Relaxed structures from a DFT study of these cases:
- an O vacancy with added H near the interface of orthorhombic HfO2(100) on amorphous SiO2
- an O vacancy near the interface of orthorhombic HfO2(100) on amorphous SiO2

They can include metastable forms and reference structures, such as a clean host or a free molecule. Learned potentials proposed many of the starting structures, and made any amorphous part.

A periodic cell (HHf50O173Si37, charge +2, net moment 1 μB), relaxed in r2SCAN:
261
Lattice="11.2608 0 0 0.0512 11.2991 0 0 0 25.829" pbc="T T T"
O 9.625 7.975 0
O 11.147 10.23 0.023
O 6.69 1.077 0.137
O 2.85 6.013 0.162
O 4.913 7.645 0.207
O 9.254 1.901 0.305
O 0.313 6.752 0.327
O 7.217 8.834 0.271
O 4.831 4.123 0.434
O 2.434 10.912 0.383
Hf 2.404 1.833 0.925
Hf 9.063 4.106 0.936
Hf 1.07 4.941 0.916
Hf 3.528 9.278 1.056
Hf 11.239 8.575 1.165
Hf 6.792 10.684 1.236
Hf 5.872 2.779 1.348
Hf 4.604 5.873 1.26
Hf 10.42 0.604 1.418
Hf 8.185 7.374 1.394
O 4.218 1.577 1.786
O 10.856 3.68 1.836
O 8.744 10.686 1.75
O 6.539 6.169 1.871
O 1.837 8.412 1.891
O 0.942 1.083 2.445
O 7.67 3.312 2.418
O 2.018 3.388 2.432
O 5.324 10.048 2.406
O 9.889 7.894 2.545
O 8.852 5.578 2.575
O 4.147 7.881 2.642
O 6.468 1.006 2.72
O 3.24 5.562 2.667
O 10.995 10.181 2.666
O 0.725 6.093 2.954
O 7.477 8.597 3.016
O 3.017 10.662 3.034
O 9.764 1.603 3.12
O 5.295 3.949 3.058
Hf 4.594 0.5 3.584
Hf 0.263 2.829 3.588
Hf 7.023 5.082 3.623
Hf 2.408 7.286 3.587
Hf 9.23 9.652 3.685
Hf 5.624 8.547 3.949
Hf 7.918 1.801 3.996
Hf 3.418 4.043 3.994
Hf 10.264 6.268 3.991
Hf 1.258 10.826 3.959
O 3.476 1.939 4.471
O 10.296 4.206 4.519
O 5.793 6.481 4.485
O 1.244 8.733 4.508
O 8.057 11.04 4.534
O 0.505 1.274 5.016
O 9.524 8.066 5.044
O 5.038 10.308 5.034
O 7.269 3.547 5.055
O 2.731 5.793 5.11
O 1.663 3.523 5.214
O 8.424 5.798 5.204
O 10.659 10.329 5.242
O 6.139 1.287 5.305
O 3.918 8.04 5.255
O 4.643 4.231 5.734
O 0.153 6.493 5.737
O 6.904 8.778 5.709
O 2.438 11.02 5.737
O 9.115 2.009 5.765
Hf 2.298 1.777 6.246
Hf 4.553 6.305 6.243
Hf 0.065 8.586 6.229
Hf 6.817 10.844 6.25
Hf 9.069 4.064 6.256
Hf 10.319 0.616 6.566
Hf 5.841 2.859 6.63
Hf 1.354 5.098 6.62
Hf 8.085 7.386 6.561
Hf 3.637 9.625 6.597
O 6.394 6.194 7.118
O 1.899 8.509 7.147
O 4.107 1.727 7.213
O 10.886 3.942 7.173
O 8.627 10.776 7.167
O 0.818 1.12 7.579
O 9.851 7.925 7.636
O 7.61 3.424 7.708
O 3.14 5.621 7.673
O 5.403 10.19 7.687
O 8.763 5.653 7.832
O 10.989 10.152 7.793
O 6.499 1.144 7.944
O 1.98 3.356 7.908
O 4.255 7.934 7.867
O 9.731 1.727 8.433
O 5.256 3.936 8.427
O 0.762 6.225 8.351
O 7.491 8.498 8.363
O 3.07 10.764 8.378
Hf 2.48 7.376 8.836
Hf 9.171 9.695 8.834
Hf 4.724 0.617 8.93
Hf 0.171 2.859 8.9
Hf 6.931 5.199 8.872
Hf 1.208 10.79 9.081
Hf 10.173 6.407 9.159
Hf 7.89 1.915 9.301
Hf 3.434 3.993 9.274
Hf 5.676 8.66 9.275
O 5.661 6.576 9.692
O 1.229 8.726 9.684
O 10.352 4.366 9.874
O 8.209 11.201 9.946
O 3.516 1.924 9.975
O 0.62 1.204 10.089
O 2.72 5.762 10.215
O 9.597 8.14 10.239
O 5.026 10.4 10.341
O 10.646 10.353 10.314
O 7.273 3.699 10.387
O 8.393 5.954 10.382
O 6.154 1.431 10.585
O 1.598 3.486 10.574
O 3.807 8.128 10.566
O 4.614 4.271 11.049
O 6.959 8.92 10.964
O 9.117 2.206 11.136
O 0.106 6.609 11.053
O 2.192 10.776 11.086
Hf 4.465 6.338 11.413
Hf 0.11 8.722 11.381
Hf 2.167 1.518 11.468
Hf 9.001 4.261 11.476
Hf 9.965 0.437 11.639
Hf 6.756 10.931 11.639
Hf 1.229 5.161 11.69
Hf 8.203 7.53 11.823
Hf 5.909 3.025 12.058
O 6.382 6.301 12.136
Hf 3.515 9.586 12.102
O 10.832 4.01 12.519
O 0.295 1.482 12.597
O 8.48 11.029 12.572
O 2.842 5.894 12.759
O 3.494 0.905 12.881
O 9.89 8.148 12.851
O 11.006 10.278 12.887
O 8.79 5.779 12.977
O 6.106 1.251 13.092
O 4.605 7.647 13.147
O 5.229 10.318 13.094
O 1.891 3.316 13.232
O 7.476 3.769 13.182
Si 0.284 2.865 13.404
O 4.529 3.385 13.53
O 7.285 8.206 13.538
Si 6.097 7.159 13.561
Si 4.818 0.494 13.755
O 0.772 5.903 13.885
O 2.651 9.728 13.901
Si 10.323 9.261 13.976
Si 7.82 5.103 14.129
H 11.285 6.411 14.224
Si 3.172 3.471 14.348
Si 2.358 6.143 14.325
O 6.474 5.937 14.6
O 0.352 8.591 14.705
O 10.993 2.704 14.858
O 2.934 4.878 15.111
Si 1.912 8.921 15.063
O 9.23 9.601 15.104
O 2.601 7.447 15.182
O 4.739 0.673 15.37
O 2.824 2.321 15.425
O 8.723 4.941 15.449
O 0.348 0.304 15.928
Si 10.992 1.768 16.184
Si 4.07 1.824 16.345
O 9.52 7.32 16.351
O 4.989 3.173 16.483
O 1.869 9.592 16.535
O 9.439 1.57 16.57
Si 9.231 8.912 16.6
Si 9.384 5.746 16.71
O 10.789 5.007 17.036
Si 0.622 10.469 17.093
O 7.435 3.113 17.233
O 0.532 2.609 17.304
O 10.515 9.601 17.334
O 7.82 9.117 17.405
Si 5.98 3.614 17.697
O 3.643 1.387 17.842
Si 8.61 2.192 17.812
Si 11.033 3.795 18.112
O 6.047 5.187 18.106
O 8.585 5.584 18.073
O 0.996 11.243 18.456
O 7.942 0.993 18.648
O 9.655 3.11 18.657
Si 7.074 8.907 18.875
O 5.514 2.772 18.988
Si 7.292 5.813 18.985
O 5.455 9.05 19.136
Si 4.226 1.855 19.311
O 0.664 4.296 19.328
O 7.303 7.379 19.296
O 1.243 6.883 19.655
O 10.007 0.008 19.858
Si 8.422 0.113 19.916
O 7.791 9.953 19.875
Si 0.339 10.926 19.91
O 4.716 0.55 20.097
O 0.498 9.345 20.076
O 3.055 8.72 20.345
O 3.26 2.66 20.351
O 7.442 5.04 20.385
Si 1.148 5.421 20.352
Si 1.525 8.216 20.543
Si 4.664 8.772 20.554
O 2.622 5.105 20.9
O 0.967 0.456 21.099
O 8.042 0.901 21.248
O 5.068 4.336 21.166
O 5.156 7.416 21.301
Si 3.553 3.902 21.394
O 0.163 5.499 21.639
Si 4.688 0.173 21.678
Si 6.564 4.604 21.669
O 5.044 9.899 21.659
O 1.085 7.907 22.078
O 7.217 3.257 22.248
O 3.26 0.45 22.324
Si 7.252 1.66 22.398
Si 1.686 0.664 22.517
O 5.766 1.042 22.508
O 6.468 5.761 22.803
Si 0.435 6.598 22.802
Si 5.435 7.012 22.849
O 3.374 3.671 22.996
O 1.387 2.136 23.124
O 4.055 6.688 23.619
O 1.239 10.882 23.633
O 10.335 6.759 23.653
O 6.148 8.21 23.709
O 8.093 1.397 23.764
O 1.58 6.176 23.852
Si 2.513 2.843 24.092
Si 2.791 6.939 24.628
O 3.314 1.733 24.936
O 2.612 8.467 25.143
Si 7.892 1.917 25.248
Si 10.123 6.425 25.236
Si 5.853 8.673 25.207
Si 1.137 11.065 25.216
O 1.87 3.567 25.46
O 10.616 4.768 25.486
O 7.397 3.417 25.614
O 5.181 10.097 25.605
O 0.58 1.233 25.749
O 8.581 5.88 25.799

A periodic cell (HHf50O173Si37, charge +2, net moment 1 μB), relaxed in r2SCAN:
261
Lattice="11.2608 0 0 0.0512 11.2991 0 0 0 25.829" pbc="T T T"
O 11.143 10.232 0.015
O 6.689 1.079 0.129
O 2.846 6.014 0.155
O 4.91 7.648 0.2
O 9.252 1.906 0.308
O 0.31 6.753 0.319
O 7.213 8.835 0.266
O 4.826 4.123 0.434
O 2.43 10.913 0.372
Hf 2.401 1.833 0.918
Hf 9.06 4.108 0.934
Hf 1.066 4.942 0.91
Hf 3.524 9.28 1.047
Hf 11.236 8.576 1.155
Hf 6.789 10.686 1.227
Hf 5.869 2.778 1.344
Hf 4.599 5.877 1.252
Hf 10.417 0.605 1.413
Hf 8.182 7.373 1.386
O 8.742 10.686 1.743
O 4.215 1.574 1.777
O 10.854 3.682 1.833
O 6.535 6.167 1.866
O 1.833 8.412 1.884
O 0.939 1.082 2.441
O 7.668 3.311 2.417
O 2.015 3.387 2.427
O 5.321 10.046 2.395
O 9.887 7.893 2.536
O 8.848 5.578 2.567
O 4.143 7.879 2.631
O 6.465 1.005 2.713
O 3.24 5.56 2.662
O 10.991 10.179 2.659
O 0.723 6.091 2.946
O 7.475 8.594 3.009
O 3.013 10.658 3.023
O 9.762 1.601 3.116
O 5.293 3.94 3.059
Hf 4.59 0.497 3.575
Hf 0.261 2.827 3.582
Hf 7.018 5.08 3.618
Hf 2.405 7.283 3.578
Hf 9.227 9.65 3.677
Hf 5.62 8.543 3.938
Hf 7.914 1.8 3.992
Hf 3.414 4.038 3.988
Hf 10.26 6.268 3.981
Hf 1.255 10.823 3.95
O 3.468 1.934 4.459
O 10.293 4.204 4.514
O 5.784 6.476 4.478
O 1.242 8.73 4.501
O 8.052 11.037 4.523
O 0.502 1.27 5.014
O 9.522 8.064 5.034
O 5.034 10.303 5.019
O 7.266 3.544 5.054
O 2.725 5.789 5.104
O 1.66 3.52 5.211
O 8.419 5.796 5.19
O 3.911 8.036 5.242
O 10.657 10.326 5.237
O 6.136 1.285 5.298
O 4.634 4.225 5.734
O 0.148 6.49 5.729
O 6.9 8.773 5.698
O 2.432 11.017 5.728
O 9.113 2.003 5.763
Hf 2.293 1.772 6.239
Hf 9.067 4.06 6.247
Hf 4.541 6.301 6.237
Hf 0.065 8.584 6.223
Hf 6.814 10.838 6.239
Hf 8.084 7.382 6.546
Hf 10.326 0.613 6.562
Hf 5.831 2.852 6.628
Hf 1.346 5.096 6.615
Hf 3.628 9.617 6.583
O 6.386 6.189 7.105
O 1.893 8.498 7.142
O 4.103 1.714 7.188
O 10.884 3.933 7.168
O 8.629 10.771 7.153
O 0.823 1.122 7.586
O 9.848 7.924 7.624
O 7.605 3.413 7.706
O 3.13 5.618 7.671
O 5.392 10.178 7.66
O 8.753 5.649 7.806
O 11.002 10.153 7.796
O 6.49 1.132 7.935
O 1.974 3.36 7.913
O 4.249 7.923 7.853
O 0.753 6.227 8.341
O 9.735 1.709 8.429
O 5.24 3.927 8.443
O 7.489 8.493 8.353
O 3.059 10.752 8.366
Hf 6.921 5.196 8.848
Hf 2.471 7.375 8.835
Hf 9.176 9.69 8.819
Hf 4.705 0.601 8.909
Hf 0.173 2.862 8.91
Hf 10.162 6.394 9.144
Hf 1.21 10.801 9.102
Hf 7.903 1.889 9.274
Hf 3.4 4 9.281
Hf 5.673 8.645 9.252
O 5.648 6.547 9.676
O 1.253 8.753 9.712
O 10.295 4.339 9.834
O 3.502 1.928 9.929
O 8.184 11.179 9.916
O 0.602 1.207 10.108
O 2.724 5.771 10.226
O 9.572 8.134 10.221
O 10.644 10.343 10.316
O 5.051 10.381 10.294
O 7.247 3.677 10.388
O 8.372 5.94 10.364
O 3.804 8.118 10.53
O 6.143 1.41 10.57
O 1.589 3.504 10.605
O 0.072 6.603 10.992
O 6.94 8.906 10.975
O 9.086 2.186 11.134
O 4.569 4.209 11.124
O 2.295 10.851 11.119
Hf 4.439 6.339 11.405
Hf 0.073 8.686 11.383
Hf 2.18 1.589 11.467
Hf 9.004 4.25 11.462
Hf 9.989 0.432 11.646
Hf 6.76 10.911 11.617
Hf 1.217 5.242 11.797
Hf 8.194 7.515 11.815
Hf 5.945 2.992 11.934
O 6.352 6.31 12.122
Hf 3.508 9.525 12.094
O 10.806 3.981 12.488
O 8.478 11.016 12.544
O 0.306 1.476 12.614
O 2.972 5.836 12.812
O 9.849 8.162 12.838
O 3.606 1.296 12.9
O 8.754 5.771 12.949
O 10.995 10.263 12.871
O 5.141 10.445 13.034
O 6.173 1.318 13.114
O 4.611 7.742 13.08
O 7.416 3.78 13.169
O 1.878 3.313 13.268
Si 0.255 2.87 13.405
Si 6.064 7.175 13.535
O 7.276 8.185 13.559
Si 4.839 0.618 13.736
O 0.749 5.938 13.689
O 4.555 3.61 13.818
O 2.635 9.781 13.872
Si 10.308 9.252 13.977
Si 7.791 5.111 14.101
Si 2.213 6.151 14.287
H 5.079 4.224 14.371
Si 3.013 3.518 14.476
O 6.378 5.893 14.552
O 0.339 8.653 14.723
O 10.965 2.711 14.859
Si 1.905 8.941 15.033
O 2.59 7.468 15.101
O 9.207 9.612 15.095
O 2.734 4.911 15.206
O 4.753 0.74 15.359
O 8.653 4.975 15.443
O 2.782 2.316 15.502
O 0.342 0.314 15.919
Si 10.972 1.768 16.183
Si 4.07 1.835 16.379
O 9.492 7.343 16.364
O 4.955 3.215 16.52
O 1.891 9.611 16.513
O 9.419 1.566 16.568
Si 9.225 8.933 16.595
Si 9.374 5.766 16.683
O 10.764 4.999 17.003
Si 0.631 10.47 17.073
O 7.411 3.106 17.225
O 0.508 2.61 17.304
O 10.518 9.615 17.323
O 7.818 9.153 17.411
Si 5.978 3.631 17.726
Si 8.594 2.193 17.811
O 3.674 1.371 17.869
Si 11.009 3.808 18.096
O 6.049 5.203 18.121
O 8.585 5.584 18.058
O 1.008 11.24 18.441
O 7.93 0.999 18.655
O 9.635 3.119 18.651
Si 7.084 8.923 18.88
O 5.524 2.78 19.012
Si 7.308 5.827 18.986
O 5.465 9.059 19.146
Si 4.245 1.85 19.339
O 0.642 4.315 19.308
O 7.321 7.393 19.294
O 1.245 6.892 19.65
O 10.017 0.028 19.844
Si 8.431 0.122 19.918
O 7.803 9.961 19.889
Si 0.348 10.935 19.893
O 4.745 0.55 20.122
O 0.498 9.354 20.073
Si 1.138 5.428 20.338
O 3.057 8.727 20.346
O 3.269 2.654 20.366
O 7.448 5.051 20.386
Si 1.525 8.224 20.539
Si 4.666 8.773 20.557
O 2.61 5.097 20.887
O 0.984 0.461 21.084
O 5.063 4.356 21.162
O 8.056 0.908 21.253
O 5.157 7.413 21.296
Si 3.551 3.91 21.395
O 0.156 5.506 21.628
Si 4.699 0.166 21.701
Si 6.563 4.611 21.664
O 5.043 9.89 21.674
O 1.083 7.913 22.074
O 7.205 3.257 22.24
O 3.267 0.45 22.333
Si 7.26 1.662 22.401
Si 1.69 0.667 22.507
O 5.782 1.027 22.532
O 6.469 5.762 22.805
Si 0.432 6.602 22.793
Si 5.435 7.012 22.845
O 3.375 3.684 22.998
O 1.392 2.141 23.114
O 4.053 6.689 23.614
O 10.332 6.759 23.646
O 1.232 10.888 23.623
O 6.149 8.21 23.704
O 8.109 1.412 23.763
O 1.577 6.177 23.842
Si 2.513 2.848 24.087
Si 2.787 6.941 24.62
O 3.314 1.738 24.931
O 2.607 8.468 25.136
Si 7.893 1.923 25.247
Si 10.119 6.426 25.228
Si 5.85 8.675 25.2
Si 1.132 11.068 25.206
O 1.866 3.569 25.456
O 10.613 4.768 25.482
O 7.393 3.42 25.614
O 5.178 10.1 25.596
O 0.576 1.236 25.743
O 8.577 5.881 25.792
O 9.621 7.976 25.821

A periodic cell (HHf50O173Si37, charge +2, net moment 1 μB), relaxed in r2SCAN:
261
Lattice="11.2608 0 0 0.0512 11.2991 0 0 0 25.829" pbc="T T T"
O 11.143 10.24 0.023
O 6.685 1.087 0.133
O 2.847 6.019 0.173
O 4.912 7.648 0.207
O 9.249 1.913 0.307
O 0.306 6.758 0.333
O 7.214 8.842 0.269
O 4.825 4.133 0.436
O 2.431 10.917 0.382
Hf 2.401 1.842 0.922
Hf 9.058 4.117 0.936
Hf 1.064 4.944 0.906
Hf 3.524 9.28 1.044
Hf 11.234 8.585 1.165
Hf 6.786 10.693 1.229
Hf 5.869 2.789 1.347
Hf 4.601 5.88 1.268
Hf 10.416 0.615 1.416
Hf 8.183 7.384 1.393
O 8.738 10.697 1.748
O 4.213 1.588 1.785
O 10.851 3.691 1.835
O 6.537 6.179 1.871
O 1.832 8.425 1.892
O 0.938 1.095 2.445
O 7.664 3.325 2.418
O 2.014 3.402 2.43
O 5.317 10.063 2.402
O 9.884 7.906 2.544
O 8.85 5.59 2.576
O 4.143 7.894 2.636
O 6.464 1.017 2.716
O 3.242 5.578 2.682
O 10.989 10.193 2.666
O 0.723 6.105 2.964
O 7.471 8.61 3.014
O 3.01 10.675 3.043
O 9.759 1.615 3.118
O 5.288 3.961 3.06
Hf 4.587 0.515 3.583
Hf 0.26 2.841 3.586
Hf 7.016 5.096 3.624
Hf 2.404 7.3 3.588
Hf 9.223 9.665 3.682
Hf 5.615 8.564 3.943
Hf 7.912 1.813 3.99
Hf 3.409 4.056 4.002
Hf 10.261 6.279 3.992
Hf 1.251 10.839 3.959
O 3.465 1.951 4.472
O 10.291 4.215 4.518
O 5.785 6.498 4.485
O 1.234 8.741 4.511
O 8.051 11.053 4.534
O 0.499 1.287 5.015
O 9.518 8.077 5.037
O 5.03 10.323 5.034
O 7.263 3.557 5.051
O 2.719 5.81 5.126
O 1.656 3.541 5.227
O 8.417 5.807 5.199
O 3.907 8.057 5.246
O 10.651 10.341 5.243
O 6.129 1.302 5.299
O 4.631 4.246 5.737
O 6.894 8.797 5.704
O 2.425 11.03 5.744
O 9.108 2.018 5.763
O 0.14 6.499 5.759
Hf 2.288 1.788 6.25
Hf 9.065 4.07 6.248
Hf 4.54 6.322 6.244
Hf 0.057 8.598 6.229
Hf 6.812 10.863 6.247
Hf 8.067 7.4 6.544
Hf 10.312 0.627 6.569
Hf 5.83 2.872 6.627
Hf 1.346 5.109 6.639
Hf 3.631 9.638 6.594
O 6.384 6.198 7.104
O 4.097 1.732 7.211
O 10.881 3.957 7.176
O 1.89 8.52 7.157
O 8.622 10.786 7.17
O 0.812 1.125 7.577
O 9.834 7.933 7.62
O 7.599 3.439 7.697
O 3.13 5.638 7.701
O 5.399 10.204 7.687
O 8.748 5.666 7.817
O 4.254 7.947 7.849
O 10.977 10.154 7.796
O 6.494 1.157 7.933
O 1.972 3.369 7.928
O 9.733 1.746 8.431
O 5.237 3.939 8.428
O 0.749 6.228 8.412
O 7.488 8.502 8.356
O 3.067 10.765 8.391
Hf 2.485 7.392 8.847
Hf 9.159 9.699 8.838
Hf 4.722 0.637 8.931
Hf 0.167 2.877 8.915
Hf 6.907 5.211 8.868
Hf 10.128 6.41 9.118
Hf 1.202 10.79 9.07
Hf 7.885 1.935 9.288
Hf 3.419 4.009 9.307
Hf 5.662 8.687 9.263
O 5.655 6.6 9.668
O 1.188 8.696 9.684
O 10.331 4.385 9.853
O 8.203 11.221 9.936
O 3.518 1.921 9.995
O 0.643 1.213 10.072
O 9.663 8.14 10.234
O 2.69 5.797 10.27
O 5.023 10.427 10.346
O 10.631 10.399 10.311
O 7.277 3.718 10.37
O 8.386 5.981 10.362
O 3.805 8.167 10.542
O 6.154 1.458 10.57
O 1.624 3.469 10.616
O 6.98 8.954 10.921
O 4.629 4.302 11.039
O 9.101 2.22 11.127
O 2.098 10.714 11.114
O 0.035 6.581 11.308
Hf 4.474 6.391 11.41
Hf 0.165 8.855 11.415
Hf 2.152 1.493 11.477
Hf 9.004 4.27 11.461
Hf 6.757 10.96 11.622
Hf 9.943 0.464 11.651
Hf 8.202 7.575 11.79
Hf 1.382 5.106 11.856
Hf 5.903 3.047 12.051
O 6.393 6.358 12.116
H 10.78 6.578 12.151
Hf 3.541 9.617 12.155
O 10.826 3.981 12.495
O 0.285 1.479 12.591
O 8.469 11.045 12.575
O 3.505 0.767 12.841
O 3.056 5.805 12.834
O 9.912 8.189 12.811
O 8.805 5.813 12.936
O 10.994 10.317 12.919
O 6.111 1.266 13.07
O 4.637 7.751 13.091
O 5.299 10.31 13.108
O 1.899 3.258 13.232
O 7.462 3.821 13.161
Si 0.264 2.86 13.412
O 4.501 3.302 13.517
Si 6.111 7.226 13.536
O 7.317 8.254 13.507
Si 4.851 0.481 13.751
O 0.849 5.808 13.754
O 2.669 9.684 13.93
Si 10.335 9.255 13.996
Si 7.831 5.154 14.103
Si 2.317 6.06 14.341
Si 3.17 3.432 14.38
O 6.486 6 14.57
O 0.363 8.605 14.706
O 10.989 2.67 14.866
Si 1.923 8.854 15.083
O 9.229 9.592 15.108
O 2.922 4.812 15.167
O 2.607 7.384 15.177
O 4.771 0.648 15.362
O 2.826 2.247 15.42
O 8.717 4.961 15.423
O 0.381 0.28 15.939
Si 11.005 1.735 16.195
Si 4.082 1.783 16.344
O 9.514 7.327 16.373
O 4.987 3.142 16.468
O 9.453 1.522 16.582
Si 9.235 8.913 16.609
O 1.884 9.538 16.553
Si 9.403 5.746 16.685
O 10.792 4.984 17.02
Si 0.646 10.436 17.097
O 7.438 3.078 17.204
O 0.534 2.588 17.314
O 10.523 9.596 17.34
O 7.821 9.137 17.407
Si 5.988 3.593 17.672
O 3.666 1.348 17.843
Si 8.611 2.165 17.806
O 8.595 5.561 18.048
Si 11.026 3.782 18.105
O 6.058 5.167 18.072
O 1.025 11.206 18.464
O 9.648 3.093 18.648
O 7.93 0.982 18.655
Si 7.078 8.904 18.872
O 5.522 2.765 18.974
Si 7.3 5.798 18.952
O 5.461 9.055 19.145
Si 4.242 1.841 19.307
O 0.643 4.291 19.329
O 7.297 7.365 19.262
O 1.232 6.879 19.659
O 10.014 0.012 19.836
Si 8.427 0.1 19.915
O 7.804 9.935 19.884
Si 0.342 10.916 19.909
O 4.74 0.548 20.107
O 0.483 9.337 20.108
O 3.266 2.649 20.337
Si 1.136 5.413 20.349
O 3.051 8.717 20.334
O 7.438 5.036 20.361
Si 1.524 8.208 20.547
Si 4.66 8.77 20.554
O 2.612 5.091 20.891
O 0.963 0.455 21.099
O 5.063 4.338 21.147
O 8.055 0.881 21.257
O 5.149 7.413 21.3
Si 3.552 3.894 21.378
Si 6.562 4.6 21.644
O 0.161 5.492 21.645
Si 4.692 0.169 21.686
O 5.028 9.892 21.669
O 1.111 7.891 22.088
O 7.211 3.248 22.221
O 3.261 0.464 22.321
Si 7.258 1.655 22.392
Si 1.686 0.667 22.512
O 5.777 1.026 22.521
O 6.467 5.752 22.787
Si 0.442 6.589 22.806
Si 5.434 7.002 22.844
O 3.377 3.664 22.984
O 1.383 2.138 23.123
O 4.057 6.678 23.623
O 1.242 10.886 23.633
O 10.34 6.767 23.654
O 6.15 8.198 23.708
O 8.1 1.414 23.763
O 1.579 6.162 23.865
Si 2.514 2.846 24.084
Si 2.792 6.934 24.629
O 3.313 1.739 24.936
O 2.611 8.464 25.139
Si 7.889 1.929 25.246
Si 10.12 6.435 25.235
Si 5.852 8.672 25.202
Si 1.135 11.074 25.214
O 1.869 3.575 25.453
O 10.611 4.775 25.483
O 7.392 3.428 25.614
O 5.178 10.098 25.597
O 0.578 1.242 25.748
O 8.578 5.891 25.799
O 9.622 7.985 25.826
